DFT results

MgSc3Mn2 (P4/mmm)
functional: PET-OMat-S (machine-learned potential)
heat of formation: 0.0 eV per atom

In2C3N6 (R32)
functional: DFT-PBEsol
mean clamped-ion dielectric constant: 4.298
direction-averaged n(0): 2.073
birefringence (ne − no): 0.677

CdPt5Sb (P4/mmm)
functional: optB86b-vdW
electronic density of states near the Fermi level (within about 0.2 eV): 0.433 states/eV per atom

BiSbO4 (I41/a)
functional: DFT-PBEsol
heat of formation: -1.3 eV per atom

AgZnSn (F-43m)
functional: DFT-HSE06
remark: without LO-TO splitting
top zone-centre optical mode: 147 cm^-1

YPdAl2 (Cmcm)
functional: DFT-PBEsol
incompressibility: 100 GPa

Ta2RhRu (P4/mmm)
functional: DFT-r2SCAN
heat of formation: -0.4 eV per atom

Hf2ZrSe2Te4 (P3m1), uniaxial strain ε = +1.6% along [11-20]
functional: DFT (LDA)
calculated band-gap energy: 0.0 eV

ZrVAs2 (P63mc), using the ZrTiAs2 cell parameters
functional: optB88-vdW
electronic density of states near the Fermi level (within about 0.2 eV): 0.968 states/eV per atom
spin polarization around the Fermi energy: 57.05 %
largest local spin magnetic moment μ_spin: 1.779 μB

Rh2CuAl3 (P4/mmm)
functional: DFT (LDA)
electronic density of states near the Fermi level (within about 0.4 eV): 0.250 states/eV per atom

BaSrCu3O5 (Amm2)
functional: SevenNet-0 (machine-learned potential)
V/N: 15 Å³/atom

Li2Pb2PSb (R3m)
functional: SevenNet-0 (machine-learned potential)
remark: without LO-TO splitting
top zone-centre optical mode: 225 cm^-1

HfPb2GeO8 (Cmm2)
functional: PET-OMat-S (machine-learned potential)
V/N: 13 Å³/atom

Ta2ZnAl (Amm2), biaxial ε∥ = +1%, (001) plane
functional: HSEsol
electronic density of states near the Fermi level (within about 0.2 eV): 0.345 states/eV per atom
Fermi velocity averaged over the Fermi surface: 4.796 10⁵ m/s
strain energy: 3.462 meV atom⁻¹
avg. in-plane stress (+ = tension): 3.436 GPa

BeCu2Cl4 (I-42m), at 16 GPa
functional: LAK
V/N: 16 Å³/atom

SrZn2O3 (Immm)
functional: MACE-MPA-0 (machine-learned potential)
incompressibility: 119 GPa